| Compound | Functional | Remark | Result |
|---|---|---|---|
| Zn0.3125Cd0.6875S/GaAs0.9375Sb0.0625 on GaAs(110) | HSE06+SOC | - | hole barrier from the first layer into the second -1.570 eV; calculated first layer's gap 2.363 eV; calculated second layer's gap 1.146 eV |
| film of Cu(111) on diamond-type C(110) | r²SCAN+rVV10 | - | spacing 1.86 Å |
| zinc-blende BeTe(110) on top of tetragonal ZnSnAs2(110) | DFT-HSE06 | not checked against measurements | valence offset (film less substrate) -0.38 eV; conduction offset (film less substrate) 1.34 eV |
| cubic InSb(100) on top of orthorhombic BiF3(010) | r²SCAN+rVV10 with HSE06 band edges | - | valence offset (film less substrate) 4.45 eV |
| Ru on diamond(111) | r²SCAN with HSE06 band edges | this method failed its lab check | electron barrier 4.35 eV; hole barrier 0.94 eV |
| BiOI in bilayer form | r²SCAN+rVV10 | this method failed a lab check: normal stiffness | normal stiffness 35.3 GPa/nm |
| tetragonal Mo3B2(201) deposited on cubic GeTe(110) | r²SCAN+rVV10 | this method failed a lab check: work of separation | work of separation 2.29 J/m² |
| tetragonal Mo3B2(110)/orthorhombic BaCu2Se2(001) interface | r²SCAN+rVV10 with HSE06 band edges | this method failed a lab check: a barrier's change between two metals on one substrate | electron barrier 0.80 eV; hole barrier 0.89 eV |
| film of Ir(111) on corundum-type Ga2O3(0001) | r²SCAN+rVV10 | this method failed a lab check: a work of adhesion's change between two substrates | work of separation 1.31 J/m²; work of adhesion (at most twice the metal's surface energy) 1.31 J/m²; contact angle 123 degrees |
| Ni2In3/diamond(110) stack | r²SCAN with HSE06 band edges | this method failed its lab check | electron barrier 4.04 eV; hole barrier 1.26 eV |
| Ca0.5Pb0.5Zr0.25Ti0.75O3–SrHfO3 heterointerface on a (001) Sr0.5Pb0.5Zr0.5Ti0.5O3 substrate | a dielectric-dependent hybrid+SOC | - | hole barrier from the first layer into the second 1.702 eV; calculated first layer's gap 2.423 eV; calculated second layer's gap 6.326 eV |
| Hf3Zn on amorphous HfO2 | DFT-r2SCAN | a learned potential made the glass | work function of the parted electrode 3.541 eV; unrelaxed work of separation 3.544 J/m² |